Crystal  Space group  System  Theory  Remark  Result
Ni2Co4Al3  P-3m1  -  EAM (force field)  -  G_Hill 46.88 GPa; VRH-averaged elastic modulus E 127.2 GPa; C11 243.4 GPa; C12 113.0 GPa; C13 92.08 GPa; C33 251.4 GPa
V2Pd3Zn  P4/mmm  -  PET-OMat-S (machine-learned potential)  -  G_Hill 76.71 GPa; VRH-averaged elastic modulus E 200.3 GPa; C11 311.7 GPa; C12 74.19 GPa; C13 129.6 GPa; C33 254.4 GPa
Ca5Pt2Sn  I4/mcm  -  SevenNet-l3i5 (machine-learned potential)  -  G_Hill 16.17 GPa; VRH-averaged elastic modulus E 42.81 GPa; C11 60.82 GPa; C12 34.77 GPa; C13 31.80 GPa; C33 48.75 GPa
YZrPt2  P4/mmm  -  PET-OMAD-S (machine-learned potential)  -  G_Hill 34.60 GPa; VRH-averaged elastic modulus E 95.15 GPa; C11 169.4 GPa; C12 109.3 GPa; C13 102.1 GPa; C33 174.7 GPa
BaRhTeO6  P312  -  MACE-MPA-0 (machine-learned potential)  -  G_Hill 35.96 GPa; VRH-averaged elastic modulus E 94.67 GPa; C11 173.0 GPa; C12 82.58 GPa; C13 45.90 GPa; C33 111.6 GPa
Sr4Hg3Ga  Pmm2  -  PET-MAD-S 1.6 (machine-learned potential)  -  G_Hill 12.84 GPa; VRH-averaged elastic modulus E 33.74 GPa; Voigt-Reuss-Hill Poisson ratio ν_VRH 0.314; isotropic aggregate V_P 2.715 km s⁻¹; transverse acoustic velocity v_T in polycrystalline form 1.413 km s⁻¹; Debye temperature from elastic constants 146.8 K
Ti2BiAs  R-3m  -  PET-MAD-S 1.6 (machine-learned potential)  -  G_Hill 44.46 GPa; VRH-averaged elastic modulus E 114.4 GPa; C11 145.6 GPa; C12 52.87 GPa; C13 70.64 GPa; C33 125.7 GPa
PbBi2HfO6  R3  on the lattice of CaBi2HfO6  MACE-MPA-0 (machine-learned potential)  -  G_Hill 19.00 GPa; VRH-averaged elastic modulus E 53.43 GPa; C11 179.9 GPa; C12 157.2 GPa; C13 77.34 GPa; C33 72.32 GPa
ordered Mg0.5Zn0.5Se0.75Te0.25  C2  -  PET-OMAD-S (machine-learned potential)  -  G_Hill 18.22 GPa; VRH-averaged elastic modulus E 48.68 GPa; Voigt-Reuss-Hill Poisson ratio ν_VRH 0.336; isotropic aggregate V_P 4.098 km s⁻¹; transverse acoustic velocity v_T in polycrystalline form 2.037 km s⁻¹; Debye temperature from elastic constants 230.6 K
Er2TeS  R-3m  -  PET-OMat-S (machine-learned potential)  -  G_Hill 32.22 GPa; VRH-averaged elastic modulus E 84.81 GPa; C11 114.0 GPa; C12 48.46 GPa; C13 62.13 GPa; C33 119.6 GPa
YIn2AlP4  I4/mmm  -  PET-MAD-S 1.6 (machine-learned potential)  -  G_Hill 41.95 GPa; VRH-averaged elastic modulus E 108.5 GPa; C11 165.7 GPa; C12 46.37 GPa; C13 45.57 GPa; C33 179.1 GPa
BaSeCl  C2/m  -  SevenNet-l3i5 (machine-learned potential)  -  G_Hill 7.71 GPa; VRH-averaged elastic modulus E 20.90 GPa; Voigt-Reuss-Hill Poisson ratio ν_VRH 0.355; isotropic aggregate V_P 2.854 km s⁻¹; transverse acoustic velocity v_T in polycrystalline form 1.354 km s⁻¹; Debye temperature from elastic constants 141.2 K
Ti4AuAsO2  P-6m2  -  MACE-MPA-0 (machine-learned potential)  doubtful: it relaxed to a cell whose proportions differ from the given one's by over 8%  G_Hill 43.15 GPa; VRH-averaged elastic modulus E 118.6 GPa; C11 192.4 GPa; C12 121.3 GPa; C13 147.7 GPa; C33 214.9 GPa
FeNi3B4  Pmm2  -  MACE-MPA-0 (machine-learned potential)  -  G_Hill 112.3 GPa; VRH-averaged elastic modulus E 291.0 GPa; Voigt-Reuss-Hill Poisson ratio ν_VRH 0.295; isotropic aggregate V_P 7.310 km s⁻¹; transverse acoustic velocity v_T in polycrystalline form 3.941 km s⁻¹; Debye temperature from elastic constants 657.7 K
Zr3Ta5N8  Amm2  on the lattice of Ta5Nb3N8  MACE-MPA-0 (machine-learned potential)  -  G_Hill 175.1 GPa; VRH-averaged elastic modulus E 452.5 GPa; Voigt-Reuss-Hill Poisson ratio ν_VRH 0.292; isotropic aggregate V_P 6.942 km s⁻¹; transverse acoustic velocity v_T in polycrystalline form 3.760 km s⁻¹; Debye temperature from elastic constants 564.9 K
IrNi4  Immm  -  PET-OMat-S (machine-learned potential)  -  G_Hill 95.22 GPa; VRH-averaged elastic modulus E 249.3 GPa; Voigt-Reuss-Hill Poisson ratio ν_VRH 0.309; isotropic aggregate V_P 5.315 km s⁻¹; transverse acoustic velocity v_T in polycrystalline form 2.795 km s⁻¹; Debye temperature from elastic constants 410.6 K